Simulation summary

1. ScNiAl2, (001) film, about 13 Å thick, with Zn for the outermost Al: HISS electron work function 4.11 eV